According to r²SCAN+U, ZnFeBTe4O12 in I212121 has a max. atomic moment of 3.77 μB, a μ_0M_s of 0.00 T and a min(E_non-FM) − EFM of -6.1 meV per magnetic atom. At the r²SCAN level, Mn2CoGe2 in Pmma shows an average volume per atom of 14.3 Å3/atom. According to r²SCAN, CuKS₃Zr in Cmcm, No. 63 has an average volume per atom of 21.6 Å3/atom. At the r²SCAN level, KPSr in P6₃/mmc, No. 194 shows an average volume per atom of 29.2 Å3/atom.